Simulation summary

With HSE06 ΔSCF, we obtain for an added Se atom (bonded to 2 Si at 2.27 to 2.29 Å and 1 Al at 2.38 Å; 1.4 Å into the amorphous Si3N4 from the interface at the metal face (0001) of Al0.25Ga0.75N) at an N dangling bond (backed by two Si and one Al) with Se in place of the N (charge 0; 1.4 Å into the amorphous Si3N4 from the interface at the metal face (0001) of Al0.25Ga0.75N) in a stack of Al₀.₂₅Ga₀.₇₅N/Si₃N₄ heterostructure formed on the polar surfaces of Al₀.₂₅Ga₀.₇₅N (remark: atoms' shifts narrowly missed their lab check; one small model of the interface) a Se 3d XPS chemical shift relative to the free H₂Se molecule (solid referred to the valence band edge of Al₀.₂₅Ga₀.₇₅N, molecule to the vacuum level) of -9.98 eV.
With rev-vdW-DF2, we obtain for CH adsorbed on Al/Ni-terminated NiAl(110) precovered with 5.3 Al(CH3) per nm² (0.94 nm² cell) a nearest surface Ni distance from adsorbate C of 1.98 angstrom, a nearest surface Al distance from adsorbate C of 2.08 angstrom and a r(C–H) within the adsorbate of 1.10 angstrom.